First-principles data

| Formula | Space group | System | Method | Remark | Result |
|---|---|---|---|---|---|
| a 5-layer stack of BN in Ab Ca Bc Ca Ac stacking | - | sites lettered from the bottom, anions in capitals | rev-vdW-DF2 | not checked against measurements; this method probably binds layers somewhat too strongly | interlayer binding energy per unit area per interface 21.27 meV/Å² |
| reaction Si2H6* + Cl* → SiH3SiH2* + HCl* on Si-terminated PtSi(011) (axes b < a < c) precovered with 6.3 Cl per nm² | - | slab area 1.58 × 10⁻¹⁴ cm² per cell | optB88-vdW//rev-vdW-DF2 | the same calculation in rev-vdW-DF2 missed its lab check on clean surfaces' barriers; the barrier may be too high, as the path starts above the reactants' lowest state; the surface itself rearranges; the layer rearranges into a higher form than its reference, and a lower one may exist | activation energy of the reverse reaction from the separately adsorbed products 1.14 eV |
| wurtzite GaN | P63mc | Li-Mn pair (Li_i–Mn_Ga), q = 0, S = 5/2, approximate Cs symmetry | PBEsol on HSE06 geometries | - | summed spin population Σρ(Ga) 0.17 electrons; summed spin population Σρ(Li) 0.04 electrons; summed spin population Σρ(Mn) 4.29 electrons; summed spin population Σρ(N) 0.49 electrons |
| amorphous multicomponent oxide with In, Ga and Zn cations in a mole ratio of 1:3:6 | - | Ga atom (bonded to 4 O; 3.88 Å from the defect) at interstitial H (charge -1; as a hydroxyl; nearest metals Zn at 2.4 Å, Zn at 2.4 Å, Ga at 2.6 Å, In at 2.7 Å and Ga at 3.0 Å) | HSE06 on r²SCAN geometries | such values missed their lab check; a learned potential made the glass; metals trap two of the electrons, and in HSE06 such forms are almost never as stable as charge +1; includes a lasting rearrangement of the glass | NQCC C_Q for Ga-71 13.8 MHz |